Crystal; Symmetry; Theory; Result
Cr₂MnS₂Se₂; F-43m; r²SCAN; "stiffness coefficient c11 112 GPa; stiffness coefficient c12 62.5 GPa; stiffness coefficient c44 39.9 GPa"
GaSeSn; R-3m; r²SCAN+rVV10; "stiffness coefficient c11 53.0 GPa; stiffness coefficient c12 25.7 GPa; stiffness coefficient c13 13.9 GPa; stiffness coefficient c33 41.2 GPa; stiffness coefficient c44 12.1 GPa; stiffness coefficient c14 -1.5 GPa"
Ga₇La₃Pt₄; C2/m; r²SCAN; stiffness coefficient c46 -2.9 GPa
GaPd₄Sc₂Y; R-3m; r²SCAN; "stiffness coefficient c11 166 GPa; stiffness coefficient c12 77.6 GPa; stiffness coefficient c13 76.0 GPa; stiffness coefficient c33 107 GPa; stiffness coefficient c44 21.0 GPa; stiffness coefficient c14 -2.7 GPa"
C₁₂H₁₁Br₂NO₂; P-1; r²SCAN+rVV10; "stiffness coefficient c45 1.6 GPa; stiffness coefficient c46 -0.9 GPa; stiffness coefficient c56 -1.0 GPa"
CaMnTe₂; P-3m1; r²SCAN+rVV10; "stiffness coefficient c11 81.5 GPa; stiffness coefficient c12 32.6 GPa; stiffness coefficient c13 27.6 GPa; stiffness coefficient c33 97.4 GPa; stiffness coefficient c44 30.3 GPa; stiffness coefficient c14 -8.4 GPa"
Li4UO5; I4/m; r²SCAN; stiffness coefficient c16 -24.2 GPa
Al₂O₄Sn; Ama2; r²SCAN; "stiffness coefficient c11 138 GPa; stiffness coefficient c12 43.1 GPa; stiffness coefficient c13 38.2 GPa; stiffness coefficient c22 112 GPa; stiffness coefficient c23 18.6 GPa; stiffness coefficient c33 144 GPa"
BiMgPt; F-43m; r²SCAN; "stiffness coefficient c11 134 GPa; stiffness coefficient c12 71.4 GPa; stiffness coefficient c44 34.2 GPa"
Cl₂Cu₂O₄Sr₃; I4/mmm; r²SCAN; "stiffness coefficient c11 186 GPa; stiffness coefficient c12 86.8 GPa; stiffness coefficient c13 33.9 GPa; stiffness coefficient c33 67.2 GPa; stiffness coefficient c44 37.2 GPa; stiffness coefficient c66 84.8 GPa"
AlLaZn₃; Cmme; r²SCAN; "stiffness coefficient c44 61.3 GPa; stiffness coefficient c55 60.6 GPa; stiffness coefficient c66 62.3 GPa"
Cu₂La₃Si₃; Cmcm; r²SCAN; "stiffness coefficient c44 36.8 GPa; stiffness coefficient c55 46.8 GPa; stiffness coefficient c66 35.4 GPa"